Calculated properties

Q: What does transition-state theory on rev-vdW-DF2//r2SCAN+rVV10 give for the reaction Hf(NMe2)4 → C8H23HfN4* + H* (by C-H scission; Hf(NMe2)4 = tetrakis(dimethylamido)hafnium) at a full inhibitor layer of 1,3-diisopropylimidazol-2-ylidene (bound by IiPr → C9H15N2* + ½ H2; 1.9 per nm²), less one molecule per cell, on bare Ru(0001) (1.57 nm² cell, gas at 10 Pa) (remark: not checked against measurements; from a constrained structure, not a true saddle; the top may be a constrained point on the way into the layer; with estimated vibrations)?
A: The kB T² d ln k/dT for the reaction from the adsorbed state at 250 °C is 0.26 eV, the log10 of the rate constant from the adsorbed state in s⁻¹ at 250 °C is 6.5, the log10 of the rate constant of the reverse reaction in s⁻¹ at 250 °C is 3.2 and the log10 of the reactive sticking coefficient at 250 °C is -4.4.

Task: estimate the transition-state theory on r2SCAN+rVV10 result for the reaction Ru(tmm)(CO)3 → Ru(tmm)(CO)2* + CO (Ru(tmm)(CO)3 = tricarbonyl(trimethylenemethane)ruthenium) at a full inhibitor layer of aniline (bound by aniline → aniline*; 3.3 per nm²), less one molecule per cell, on amorphous HfO₂ slab terminated by 6.7 F per nm² (1.19 nm² supercell, gas pressure 10 Pa) (remark: not checked against measurements; one patch of a glass that a learned potential made; the slab has a lower form; with estimated vibrations).
Answer: kB T² d ln k/dT for the reaction from the adsorbed state at 250 °C 1.95 eV, base-10 logarithm of the Arrhenius A factor for reaction from the adsorbed precursor state in s⁻¹ at 250 °C 12.7, log10 of the rate constant from the adsorbed state in s⁻¹ at 250 °C -6.1, log10 of the rate constant of the reverse reaction in s⁻¹ at 250 °C 9.3 and log10 of the reactive sticking coefficient at 250 °C -17.6

Task: estimate the transition-state theory on ωB97M-V//r2SCAN+rVV10 result for the reaction O-H* + Si(NCO)4 → O-Si(NCO)3* + HNCO at a full inhibitor layer of (dimethylamino)trimethylsilane (bound by SiMe3(NMe2) + H* → SiC3H9* + C2H7N; 0.7 per nm²) on methylated amorphous SiO₂ with 2.8 Si-CH₃/nm² and 1.4 OH/nm² (model of SiOCH) (1.45 nm² supercell, gas pressure 10 Pa) (remark: not checked against measurements; one patch of a glass that a learned potential made; the slab may have a lower form; with estimated vibrations).
Answer: kB T² d ln k/dT for the reaction from the adsorbed state at 250 °C 1.77 eV, log10 of the rate constant from the adsorbed state in s⁻¹ at 250 °C -6.0, log10 of the rate constant of the reverse reaction in s⁻¹ at 250 °C -4.9, Ea for desorption of the gaseous product (Arrhenius, 250 °C) 0.27 eV, log10 of the desorption rate constant of the gaseous product in s⁻¹ at 250 °C 12.7 and log10 of the reactive sticking coefficient at 250 °C -17.1

Task: estimate the transition-state theory on optB88-vdW//r2SCAN+rVV10 result for the reaction [C4H9S]* + HfCp(OMe)3 → OMe* + [C4H9S]Hf(C5H5)(OMe)2 (HfCp(OMe)3 = (cyclopentadienyl)trimethoxohafnium) at a full inhibitor layer of butanethiol (bound by BuSH → C4H9S* + ½ H2; 6.1 per nm²) on pristine Cu(111) (1.48 nm² supercell, gas pressure 10 Pa) (remark: not checked against measurements; a surface atom is drawn up, over an unknown barrier; an inhibitor lifts off the surface, over an unknown barrier; from a constrained structure, not a true saddle; with estimated vibrations).
Answer: kB T² d ln k/dT for the reaction from the adsorbed state at 250 °C 3.33 eV, log10 of the rate constant from the adsorbed state in s⁻¹ at 250 °C -21.6 and log10 of the reactive sticking coefficient at 250 °C -35.1

Task: estimate the transition-state theory on optB88-vdW//r2SCAN+rVV10 result for the reaction Mo(CO)6 → Mo(CO)5* + CO* at a full inhibitor layer of 2,2,6,6-tetramethyl-3,5-heptanedione (enol) (bound by Hthd → C11H19O2* + ½ H2; 1.7 per nm²) on pristine (100) surface of TiN (1.78 nm² supercell, gas pressure 10 Pa) (remark: not checked against measurements; an unconfirmed saddle; its electronic state is in doubt; with estimated vibrations).
Answer: kB T² d ln k/dT for the reaction from the adsorbed state at 250 °C 0.77 eV, log10 of the rate constant from the adsorbed state in s⁻¹ at 250 °C 3.1 and log10 of the forward rate per site in s⁻¹ at 250 °C, ignoring the reverse reaction -4.0

Task: estimate the transition-state theory on rev-vdW-DF2//r2SCAN+rVV10 result for the reaction Mo(CO)6 → Mo(CO)5* + CO* on tungsten (110) surface with an ordered (2×1) oxygen adlayer in three-fold hollows at half-monolayer coverage (1.13 nm² supercell, gas pressure 10 Pa) (remark: this method missed its lab check on sticking probabilities; a bond of the adsorbed molecule is much longer than in the gas).
Answer: kB T² d ln k/dT for the reaction from the adsorbed state at 250 °C 0.28 eV, log10 of the rate constant from the adsorbed state in s⁻¹ at 250 °C 9.6 and log10 of the forward rate per site in s⁻¹ at 250 °C, ignoring the reverse reaction 1.4